First-principles data

formula	space group	case	functional	remark	result	experimental value
ZrTiTa₂Si₂	Amm2	at 9 GPa	DFT (LDA)	-	volume 15.4 Å³ per atom	-
Cd3ZnTe4	P3m1	-	Stillinger-Weber (force field)	without LO-TO splitting	top optical phonon 261 cm⁻¹	-
rhombohedral Ni₃S₂	-	-	DFT-PBEsol	-	lattice constant a 5.638 Å; lattice constant c 7.006 Å; density 6.204 g/cm³; mean distance to the nearest neighbour 2.218 Å	a = 5.746, c = 7.134 Å (heazelwoodite, rhombohedral), density 5.87 g/cm³
Al2PSb	P3m1	-	DFT-r2SCAN	-	lattice constant a 4.102 Å; lattice constant c 6.787 Å; density 3.471 g/cm³; mean distance to the nearest neighbour 2.456 Å; shortest distance from Sb to its first shell of neighbours 2.591 Å; longest distance from Sb to its first shell of neighbours 2.665 Å	-